Computed values

At the DFT (LDA) level, GeBr₃ in R-3 (at the lattice parameters of GeI₃) shows a conduction-band effective mass of 0.87 m0.

At the DFT-PBEsol level, MgCu₂SiTe₄ in I-42m (remark: doubtful) shows a conduction-band effective mass of 0.10 m0.

According to DFT-HSE06, Ga2Se2Te in I41md (+1% biaxial strain in the (100) plane) has a conduction-band effective mass of 0.19 m0.

According to DFT-PBEsol, brookite TiO₂ (under uniaxial strain of -0.75% in the [100] direction) has a conduction-band effective mass of 1.53 m0. As measured, unstrained TiO2 (anatase, I41/amd) has an electron mass of 1 m_e (approximate).

At the PBEsol+D3(BJ) level, wurtzite CdS in P6₃mc (+1% uniaxial deformation along [1-100], cell otherwise fixed) shows a conduction-band effective mass of 0.10 m0. Experimentally, unstrained CdS (P63mc) has an electron mass of 0.2 m_e (at Γ).

According to HSE06+D3(BJ), GeH3BCl5NSi in P21/m has a conduction-band effective mass of 2.40 m0.

At the DFT-r2SCAN level, CaAgTeF in P4/nmm (under uniaxial strain of +0.5% in the [001] direction) shows a conduction-band effective mass of 0.26 m0.

At the r2SCAN+D3(BJ) level, SO₂ in Aea2 (under uniaxial strain of -2% in the [010] direction) shows a conduction-band effective mass of 2.34 m0.

At the r2SCAN+rVV10 level, C₃H₅Br₅NNb in Pna2₁ (remark: doubtful) shows a conduction-band effective mass of 3.45 m0.

According to DFT-HSE06, Sr₃TiGeO₇ in I4mm has a conduction-band effective mass of 0.61 m0.

At the SG4 level, beta-cristobalite SiO2 in I-42d (+6.75% shear strain between [100] and [001]) shows a conduction-band effective mass of 0.56 m0. As measured, SiO2 (amorphous) has an electron mass of 0.5 m_e (film, tunnelling effective mass, thermally grown thin oxide, Fowler-Nordheim tunnelling).

At the rVV10 level, C6H4N2O in P21/c (at 2 GPa) shows a conduction-band effective mass of 3.31 m0.

At the DFT-r2SCAN level, Li₂MgCdAs₂ in P-4m2 shows a conduction-band effective mass of 0.12 m0.

At the AK13 level, orthorhombic-I HfO₂ in Pbca (sheared by +1.5% between the [001] and [010] axes) shows a conduction-band effective mass of 1.51 m0.

According to r2SCAN+rVV10, Nb₂Re₂S₇Te in Pm has a conduction-band effective mass of 1.42 m0.

According to TM, WSe2 in P-6m2 (-3% biaxial strain in the (0001) plane) has a conduction-band effective mass of 0.42 m0.

At the rVV10 level, C₁₀H₂I₂O₂S₂ in P2₁/c (P = 3 GPa) (remark: doubtful: two programs disagree under rVV10) shows a conduction-band effective mass of 2.36 m0.

According to optB88-vdW, C₂I₄O₂Pt₂ in C2/c (-2.25% equibiaxial strain in (001), other strain components zero) has a conduction-band effective mass of 1.61 m0.

According to DFT-r2SCAN, Mg₂Hg₂SSe₃ in P3m1 has a conduction-band effective mass of 0.08 m0.

According to HSEsol, CdHgS₂ in P2₁/m has a conduction-band effective mass of 0.20 m0.

According to vdW-DF3-opt2, SnHgSe₂ in I-42d (remark: doubtful: the gap is so narrow that the bands may be inverted) has a conduction-band effective mass of 0.33 m0.

At the DFT-PBEsol level, Rb2GeBr2I2 in I4/mmm shows a conduction-band effective mass of 0.17 m0.

At the DFT-PBEsol level, InGa4AlN6 in P3 shows a conduction-band effective mass of 0.17 m0.

At the DFT-r2SCAN level, Be₂CdZn₂Se₅ in I-4m2 shows a conduction-band effective mass of 0.18 m0.